Calculated properties

Compound	Space group	System	Functional	Remark	Result
Cd<sub>2</sub>Ag<sub>3</sub>F<sub>7</sub>	I4/mmm, No. 139	P = 16 GPa	r2SCAN	-	atomic volume 13.0 Å3/atom
LiKCsSb	P2<sub>1</sub>/m, No. 11	at the lattice parameters of CsRbLiSb	LDA	-	theoretical bandgap energy 0.79 eV
PdRb<sub>2</sub>H<sub>6</sub>	Fm-3m, No. 225	ε<sub>biax</sub> = -0.5% in the (001) plane	PBEsol0	-	atomic volume 16.6 Å3/atom
Ga<sub>2</sub>Ni	P4/mmm, No. 123	-	r2SCAN	-	theoretical bandgap energy 0.00 eV
BiTi<sub>2</sub>Sb<sub>3</sub>	Fmm2, No. 42	biaxially strained by +1% in the (001) plane, cell otherwise fixed	PBEsol	-	near-Fermi-level density of states (DOS, window half-width ≈ 0.2 eV) 0.373 states/eV per atom; E<sub>strained</sub> − E<sub>unstrained</sub> 2.689 meV per atom; mean in-plane stress σ<sub>∥</sub> (positive = tensile) 2.101 GPa
Ti2TaRu3	Cmmm	-	r2SCAN	-	crystallographic density D<sub>x</sub> 10.76 g/cm^3; average nearest-neighbor distance 2.667 angstrom; cell length a 4.391 angstrom; unit cell dimension b 13.14 angstrom; unit cell dimension c 3.103 angstrom; mean bond length between the Ru site and its 12 nearest neighbours 2.823 angstrom
PdCr<sub>2</sub>Te<sub>6</sub>	P-31m, No. 162	-	WC	-	theoretical bandgap energy 0.00 eV
BaCdAsF	P4/nmm	-0.75% uniaxial strain along [001]	GW (G0W0 from HSE06)	-	theoretical bandgap energy 1.91 eV
MnPt15	Pm-3m	-	vdW-DF2	-	net magnetic moment μ 0.22 μ_B/atom
NbVO5	P4/nmm	-	TPSS	-	theoretical bandgap energy 1.80 eV
W<sub>3</sub>TaS<sub>5</sub>Te<sub>3</sub>	P3m1, No. 156	ε<sub>biax</sub> = -1.5% in the (0001) plane	r2SCAN+D3(BJ)	-	(0001) out-of-plane strain 0.519 %
BiZnAg	C2/m, No. 12	biaxially strained by +2.4% in the (010) plane, cell otherwise fixed	PBEsol	-	theoretical bandgap energy 0.00 eV
PbSnIn<sub>2</sub>Pd<sub>8</sub>Sb<sub>4</sub>	Cmmm, No. 65	-	SevenNet-l3i5 (machine-learned potential)	-	softest optical mode frequency at q = 0 (negative if unstable) -70.85 cm⁻¹
Al<sub>6</sub>ScBAs<sub>8</sub>	P3m1, No. 156	-	HSE06	-	theoretical minimum vertical band gap 0.812 eV
AlGa<sub>7</sub>TeSe<sub>7</sub>	P3m1, No. 156	P = 1 GPa	HSE06+D3	-	cell length a 3.776 angstrom; unit cell dimension c 32.12 angstrom; crystallographic density D<sub>x</sub> 5.006 g/cm^3; average nearest-neighbor distance 2.457 angstrom; min. Al–1NN distance 2.445 angstrom; longest center-to-vertex distance in the Al coordination polyhedron 2.485 angstrom
Mg<sub>2</sub>ZnS<sub>2</sub>Se	C2, No. 5	-	PBEsol	without LO-TO splitting	highest-frequency Γ mode without LO–TO splitting 366 cm⁻¹